Computed values

HSE06 (relaxed in HSE06) run on H at an interstitial site in amorphous In-Ti oxide (In:Ti = 5:1 at. ratio) (remark: a learned potential made the glass; not checked against measurements; only 6 of 18 sites gave a value) finished: SD over sites of the lowest one-hop barrier from H on a metal to a hydroxyl, charge state -1 = 0.37 eV
DD-PBE0 run on oxygen vacancy in amorphous In–Sn–Zn–O (In:Sn:Zn = 3:1:2) (remark: a learned potential made the glass; not checked against measurements; only 6 of 24 sites gave a value; in r2SCAN it would probably ionise first at most sites; a larger cell would probably lower r2SCAN's barrier at most sites) finished: σ_sites of the minimum single-hop vacancy hopping barrier, q = 0 = 0.91 eV
HSE06 (relaxed in HSE06) run on O at an interstitial site in amorphous Ga-Zn oxide (Ga:Zn = 2:1 at. ratio) (remark: a learned potential made the glass; not checked against measurements; it may sooner change its charge at most sites; a lower hop is often missed) finished: standard deviation over sites of the lowest single-hop barrier (charge 0, the O-O bond passes to another pair of O) = 0.24 eV
HSE06 (relaxed in HSE06) run on H at an interstitial site in amorphous Sn-Zn oxide (Sn:Zn = 1:1 at. ratio) (remark: a learned potential made the glass; not checked against measurements; in r2SCAN it would probably ionise first at some sites) finished: standard deviation over sites of the lowest single-hop migration barrier for H moving between metal atoms, charge state -1 = 0.47 eV
HSE06 (relaxed in HSE06) run on a-In-Ga-Zn-O (In:Ga:Zn = 1:2:1) containing an Cl_i defect (remark: a learned potential made the glass; not checked against measurements; a lower hop is often missed; one hop doesn't show how mobile it is) finished: standard deviation over sites of the lowest single-hop barrier for Cl migration, charge -1 = 0.94 eV
HSE06 (relaxed in HSE06) run on F on O's site in amorphous In-Ga-Zn oxide (In:Ga:Zn = 2:1:1) (remark: a learned potential made the glass; not checked against measurements; a lower hop is often missed; one hop doesn't show how mobile it is) finished: standard deviation over sites of the lowest single-hop barrier for F migration, charge +1 = 0.63 eV
HISS run on H_O in a-InSnO (In:Sn = 5:1) (remark: a learned potential made the glass; not checked against measurements; in r2SCAN it would probably ionise first at some sites) finished: SD over sites of the lowest one-hop barrier from H on a metal to a hydroxyl, charge state +1 = 0.51 eV
DD-PBE0 run on one H substituting for O in amorphous SnO2 (remark: a learned potential made the glass; not checked against measurements; in r2SCAN it would probably ionise first at some sites) finished: SD over sites of the lowest one-hop barrier from H on a metal to a hydroxyl, charge state +1 = 0.51 eV, standard deviation over sites of the lowest single-hop migration barrier for H moving between metal atoms, charge state +1 = 0.81 eV
HSE06 (relaxed in HSE06) run on an O vacancy holding one H in amorphous Sn-Zn oxide (Sn:Zn = 2:1) (remark: a learned potential made the glass; not checked against measurements; in r2SCAN it would probably ionise first at some sites) finished: SD over sites of the lowest one-hop barrier from H on a metal to a hydroxyl, charge state +1 = 0.58 eV
r2SCAN run on O-site Cl in amorphous In-Zn mixed oxide ([In]:[Zn] = 5:1) (remark: a learned potential made the glass; not checked against measurements; a lower hop is often missed; one hop doesn't show how mobile it is) finished: standard deviation over sites of the lowest single-hop barrier for Cl migration, charge +1 = 0.70 eV
HSE06 run on F at an interstitial site in amorphous In-Zn oxide (In:Zn = 2:1 at. ratio) (remark: a learned potential made the glass; not checked against measurements; a lower hop is often missed; one hop doesn't show how mobile it is) finished: standard deviation over sites of the lowest single-hop barrier for F migration, charge -1 = 0.43 eV
HISS run on a-In-Ga-Zn-O (In:Ga:Zn = 3:2:1) containing an O_i defect (remark: a learned potential made the glass; not checked against measurements; it may sooner change its charge at most sites; a lower hop is often missed) finished: standard deviation over sites of the lowest single-hop barrier (charge 0, the O-O bond passes to another pair of O) = 0.36 eV
r2SCAN run on interstitial F in amorphous In-Ga-Zn oxide (In:Ga:Zn = 2:1:2) (remark: a learned potential made the glass; not checked against measurements; a lower hop is often missed; one hop doesn't show how mobile it is) finished: standard deviation over sites of the lowest single-hop barrier for F migration, charge -1 = 0.38 eV
r2SCAN run on H_O in a-InSnO (In:Sn = 1:1) (remark: a learned potential made the glass; not checked against measurements) finished: SD over sites of the lowest one-hop barrier from H on a metal to a hydroxyl, charge state +1 = 0.19 eV
DD-PBE0 run on F_O in amorphous In-Ga-Zn-O (In:Ga:Zn = 3:1:2) (remark: a learned potential made the glass; not checked against measurements; a lower hop is often missed; one hop doesn't show how mobile it is; the sites that gave a value needn't be typical) finished: standard deviation over sites of the lowest single-hop barrier for F migration, charge +1 = 0.53 eV
HSE06 (relaxed in HSE06) run on F at an interstitial site in amorphous In-Zn oxide (In:Zn = 1:3 at. ratio) (remark: a learned potential made the glass; not checked against measurements; a lower hop is often missed; one hop doesn't show how mobile it is) finished: standard deviation over sites of the lowest single-hop barrier for F migration, charge -1 = 0.37 eV